{"formula": "surface reaction SiH2F_ads → SiH2_ads + F_ads on C54-type TiSi2(131) terminated by both Si and Ti atoms (axis convention a < b < c)", "xc": "r2SCAN+rVV10//rev-vdW-DF2", "remark": "not checked against measurements", "reaction energy for separately adsorbed reactants and products [eV]": -0.56}
{"formula": "the bcc Mo(110) / 3.6 C atoms per nm² / bcc Mo(110) junction", "case": "listed from the bottom up, close-packed rows parallel", "xc": "r²SCAN", "remark": "an idealized interface", "mean Bader net charge q of the C atoms in the interfacial layer [e]": -1.54, "minimum C-Mo distance [Å]": 2.00}
{"formula": "gas-phase reaction Ge(acac)2 → Ge(acac) + acac", "case": "acac: acetylacetonato", "xc": "PBE0-D3(BJ)", "d_min(Ge-O) to the leaving ligand in the reactant [Å]": 1.951, "d_max(Ge-O) to the leaving ligand in the reactant [Å]": 2.171, "overall Wiberg-Mayer bond order between the leaving ligand and the rest of the complex": 0.91, "q_Bader(leaving ligand) in the reactant [e]": -0.70, "electronic bond dissociation energy without fragment relaxation [kJ mol⁻¹]": 414}
{"formula": "InGaZnO4 in a low-density amorphous state at 5.53 g/cm³", "case": "11 O atoms (those within 4 Å of the defect) at an O vacancy (charge +2; the missing O was bonded to 2 Ga and 2 Zn; nearest metals Zn at 2.1 Å, Ga at 2.3 Å, Ga at 2.4 Å, Zn at 2.4 Å and Ga at 2.9 Å)", "xc": "r²SCAN", "remark": "not checked against measurements; a learned potential made the glass; without the cell's charged background, about 0.2 eV higher per unit of positive charge", "mean initial-state O 1s core-level shift (CLS) in binding energy vs. the same atoms without the defect [eV]": 0.57}
{"formula": "Ga vacancy near the interface of Al2O3 on GaN(0001)", "case": "0.8 Å into GaN from interface 1, Ga-face GaN (0001) / Al2O3, mixed 3 N, 1 O coordination", "xc": "HSE06", "remark": "one site in one model", "net spin magnetic moment in charge state -1 [μ_B]": 2, "d_min(N–N) across the vacancy, q = -1 [Å]": 3.45, "Hirshfeld spin population of the most spin-polarized atom, N, charge state -1 [μ_B]": 0.76}
{"formula": "SiF3–CH3 + F⁻(aq) (Si–C cleavage, low-k OSG cluster model)", "case": "2 extra explicit H2O, [etchant] = 1 M, associative pathway", "xc": "ωB97M-V/C-PCM//B3LYP-D4", "remark": "this method missed its lab check; the change with temperature is unreliable", "log10 of the Eyring rate constant per bond (s⁻¹) at 80 °C and 1 M etchant": -6.3}
{"formula": "α-cristobalite SiO2(101) with 4.9 single silanols per nm²", "case": "C atom (in a molecule with no bond to the surface; bonded to 3 H and C; one of 8 alike) of intact adsorbed Hf(NEt2)4, coverage 0.61 per nm²", "xc": "r2SCAN ΔSCF on r2SCAN+rVV10 geometries", "remark": "not checked against measurements; at best metastable, as a reacted form is lower", "core-level C 1s binding-energy shift (relative to C bonded to 3 H and C in gaseous Hf(NEt2)4) [eV]": 0.28, "initial-state part of the C 1s shift (relative to C bonded to 3 H and C in gaseous Hf(NEt2)4) [eV]": 0.72, "final-state (screening) part of the C 1s shift (relative to C bonded to 3 H and C in gaseous Hf(NEt2)4) [eV]": -0.44}
{"formula": "B-doped wurtzite Al0.67Sc0.33N with B on 16.7% of cation sites", "case": "(0001)-oriented film at -2% biaxial strain, single Al24Sc16B8N48 special quasirandom structure", "xc": "r²SCAN", "remark": "not checked against measurements", "lattice parameter a [Å]": 3.156, "lattice constant c [Å]": 4.970}
{"formula": "GeSi3", "sg": "No. 115", "case": "Si-site Pd (Pd_Si), ordered alloy, 4-fold Si-coordinated 1c site, mean host bond length 2.36 Å", "xc": "DD-RSH-CAM", "remark": "this method missed its lab check", "q_max (stable charge states) [e]": 1, "lowest stable defect charge state [e]": -1}
{"formula": "reactant-side complex along the gas-phase abstraction path from MoO2I2 + SiCl3 to MoO2I + SiCl3I", "case": "doublet spin state", "xc": "PBE0-D3(BJ)//ωB97X-D3(BJ)", "remark": "not checked against measurements", "H − H(separated reactants) at 298 K [kJ mol⁻¹]": -29.0}
{"formula": "clean Ru(0001) surface", "case": "gain peak (mostly the C-H stretch of CH3 bonded to N; the 4th highest in wavenumber of 4 such) in the infrared difference spectrum (after less before, reacting groups only, field normal to the surface, 20 cm-1 line width) of the step Hf(NMe2)4 → Hf(NMe2)3* + NMe2*, cell area 1.0 nm²", "xc": "r2SCAN+rVV10", "remark": "not checked against measurements; the product may have lower forms", "per-cell gain in infrared absorption intensity, given as that of one equally tall line [km/mol]": 1.3}
{"formula": "single Ni vacancy on Ni3Si(111) (L1_2 phase, Ni/Si termination)", "case": "bulk-terminated surface", "xc": "PBEsol", "remark": "not checked against measurements", "effective formation energy at 300 °C relative to the stoichiometric bulk crystal [eV]": 0.96}
{"formula": "missing O atom near the interface of a SiO2 film on GaN(1-100)", "case": "site with bonds to 2 Si in the amorphous SiO2 layer, 1.4 Å from interface 2, EF at the top of the GaN valence band, with respect to O2 molecules", "xc": "r²SCAN", "remark": "one site in one model; not checked against measurements", "formation energy, charge state +2 [eV]": 3.49, "formation energy, charge state +1 [eV]": 4.69, "formation energy, charge state 0 [eV]": 5.36}
{"formula": "TiN(111), with a full layer of O in the places of the next N, and H on one O in three", "case": "etch step *Ti + *OH + HBr(g) → *Ti-Br + H2O(g) (HBr turning OH into H2O), 0.93 nm² surface cell", "xc": "r2SCAN+rVV10", "difference in zero-point vibrational energy between the separated products and the separated reactants [eV]": 0.06}
{"formula": "the aqueous equilibrium [Cu(H2O)6]²⁺ + C4H5NO4²⁻ ⇌ [Cu(C4H5NO4)(H2O)3] + 3 H2O", "case": "ligand, in any protonation state: iminodiacetate", "xc": "ωB97M-V/SMD//B3LYP-D4 with 12 explicit outer waters", "remark": "this method missed its lab check; the method's mean absolute error on like measurements is 1.8 log units; a structure keeps a stray imaginary mode", "binding constant expressed as log10 K at 25 °C": 16.5, "standard reaction Gibbs energy at 25 °C [kJ mol⁻¹]": -94.2}
{"formula": "Cu", "sg": "No. 225", "case": "F–F solute pair (both atoms on Cu lattice sites), 108-site supercell, 5.12 Å apart, on lattice sites 4.37 Å apart, sharing no host neighbours", "xc": "RPBE on rescaled r2SCAN geometries", "remark": "the same calculation in r2SCAN missed its lab check on indium's pairs in Cu and Ag", "binding energy of the complex (positive if association is favoured) [eV]": 0.010}
{"formula": "bond cleavage in CH3N* yielding CH2N* + H* on ε-TaN(10-11) terminated by N atoms", "xc": "rev-vdW-DF2", "remark": "not checked against measurements", "reaction energy for separately adsorbed reactants and products [eV]": -0.51}
{"formula": "AlN", "sg": "P63mc", "case": "O on N's site at the I1 stacking fault on (0001), charge +1", "xc": "PBEsol on r2SCAN geometries", "remark": "not checked against measurements", "dopant segregation energy at the site closest to the fault plane, taken from the side of the polar fault with the lower dopant energy, negative values meaning segregation is favored [eV]": 0.208, "dopant segregation energy at the most favorable site near the fault, taken from the side of the polar fault with the lower dopant energy, negative values meaning segregation is favored [eV]": 0.009}
{"formula": "free pair of neutral nickel and palladium atoms", "case": "lowest-energy electronic solution found, interaction potential in units of the bare nucleus–nucleus Coulomb energy", "xc": "scalar-relativistic r2SCAN", "remark": "not checked against measurements", "Coulomb screening factor for atoms 0.3 Å apart": 0.132, "Coulomb screening factor for atoms 0.35 Å apart": 0.104, "Coulomb screening factor for atoms 0.4 Å apart": 0.0821, "Coulomb screening factor for atoms 0.45 Å apart": 0.0662, "Coulomb screening factor for atoms 0.5 Å apart": 0.0539, "Coulomb screening factor for atoms 0.6 Å apart": 0.0338}
{"formula": "outward diffusion of H at the Co/Si-terminated CoSi(100) surface", "case": "1.3 H atoms/nm², from its most stable site up to 2.15 Å deep to that on the surface", "xc": "BEEF-vdW on rescaled rev-vdW-DF2 geometries", "remark": "not checked against measurements", "overall electronic energy barrier (w/o ZPVE) [eV]": 0.13}
{"formula": "gas-phase dissociative electron attachment e⁻ + Zr(MeCp)2Me(OMe) → Zr(MeCp)Me(OMe) + MeCp⁻", "xc": "PBE0-D3(BJ)//ωB97X-D3(BJ)", "remark": "not checked against measurements", "thermochemical threshold at 0 K [eV]": 2.25}
{"formula": "C2H4 adsorbed on Ni-terminated δ-Ni2Si(100) (axes b < a < c)", "xc": "rev-vdW-DF2", "nearest-neighbour C_ads–Ni_surf distance [Å]": 2.06, "r(C–H) within the adsorbate [Å]": 1.09, "C–C bond length in the adsorbate [Å]": 1.40}
{"formula": "zinc-blende AlP", "case": "P-site B (B_P)", "xc": "r2SCAN with HSE06 band edges", "remark": "such peaks were too low in GaN", "PL peak position for radiative hole capture by the -2 charge state [eV]": 1.12}
{"formula": "TaSi2", "sg": "P6222", "case": "neutral Ta vacancy, rich limits set by the pure elements or spontaneous vacancies, ignoring other compounds", "xc": "PBEsol on r2SCAN geometries", "remark": "not checked against measurements", "formation energy under Ta-rich conditions [eV]": 3.29, "formation energy under Si-rich conditions [eV]": 1.54}
{"formula": "OH-covered wurtzite CoO(0001) (5.7 bridging OH/nm²) as a model for the native oxide on Co", "case": "ethanol adsorbed, 1.40 nm² supercell", "xc": "r2SCAN+rVV10", "remark": "not checked against measurements; includes a rearrangement of the surface", "molecular ΔE_ads (negative for binding) [eV]": -1.16}
{"formula": "polar orthorhombic (Pca21) Hf0.5Zr0.5O2 with uncompensated vacancies on 3.12% of the O sites", "case": "(001) film at +2% biaxial strain, one quasi-random Hf16Zr16O62 cell, single domain, axis 1 the long one and 3 along the polarization as counted from fluorite", "xc": "PBEsol", "remark": "not checked against measurements", "elastic tensor component C11 [GPa]": 281, "elastic tensor component C22 [GPa]": 345, "elastic tensor component C33 [GPa]": 302, "elastic tensor component C23 [GPa]": 101, "elastic tensor component C13 [GPa]": 79, "elastic tensor component C12 [GPa]": 94}
{"formula": "c-Si", "case": "substitutional Ni atom (Ni_Si), net spin moment: 1 μB for charge -1, 2 μB for charge -2", "xc": "HSE06 + one-dimensional multiphonon theory", "remark": "the spin is unsure; the carrier changes its orbital on the way; such values missed their lab check badly, and real capture can be far faster", "direct NMP electron capture cross section, 300 K, charge state -1 [cm²]": 2.8e-17, "direct NMP electron capture cross section, 150 K, charge state -1 [cm²]": 1.5e-17, "direct NMP electron capture cross section, 450 K, charge state -1 [cm²]": 3.5e-17, "electron trapping coefficient at room temperature via direct multiphonon emission, trap charge state -1 prior to capture [cm³/s]": 5.9e-10, "local Arrhenius activation energy of the electron-capture cross-section σn at about 300 K, trap charge -1 before capture [eV]": 0.02}
{"formula": "the gas-phase dissociative ionization e⁻ + SiCl3(NHMe) → SiCl3⁺ + NHMe + 2 e⁻", "xc": "ωB97M-V//ωB97X-D3(BJ)", "remark": "not checked against measurements", "thermochemical threshold at 0 K [eV]": 12.25}
{"formula": "second transition state in the aqueous cleavage of the Si-O bond of Si(OSi(OH)3)2(OH)-OSi(OH)3 (a cluster model of SiO2) by F⁻", "case": "3 further explicit waters, etchant at 1 mol/L, associative path; at this point: Si-O breaks", "xc": "ωB97M-V/SMD//B3LYP-D4", "Si–O(leaving group) Wiberg bond index": 0.19, "IAO atomic charge at the Si centre [e]": 1.96, "IAO partial charge of the leaving oxygen atom [e]": -1.06}
{"formula": "bare W(110)", "case": "surface W atom (bonded to 10 W, and to O of the adsorbate; level with the adsorbate-free surface's top heavy atom; one of 3 alike) beside adsorbed atomic O, coverage 0.88 per nm²", "xc": "r2SCAN on r2SCAN+rVV10 geometries", "net Bader charge of the tungsten atom in the ground state [e]": 0.30, "q_Bader(W) with the core hole (hole charge included) [e]": -0.24, "range (max − min) of W 4f7/2 shifts over like atoms in the initial-state approximation [eV]": 0.21}
{"formula": "YMgPd", "sg": "P-62m", "case": "r2SCAN structure", "xc": "r2SCAN + spin-orbit coupling", "areal ballistic conductance for transport normal to the (0001) plane [×10¹⁵ S/m²]": 0.585, "areal ballistic conductance for transport normal to the (10-10) plane [×10¹⁵ S/m²]": 0.328, "areal ballistic conductance for transport normal to the (11-20) plane [×10¹⁵ S/m²]": 0.328, "areal ballistic conductance for transport normal to the (10-11) plane [×10¹⁵ S/m²]": 0.552}
{"formula": "tetragonal (P42/nmc) ZrO2 with Ba on 3.12% of the cation sites and compensating vacancies on 1.56% of the O sites", "case": "clamped to the polar phase's (111) plane at -1% biaxial strain, in its own lowest orientation, one quasi-random Zr31BaO63 cell", "xc": "r2SCAN+rVV10", "remark": "not checked against measurements", "mean high-frequency relative permittivity": 5.06}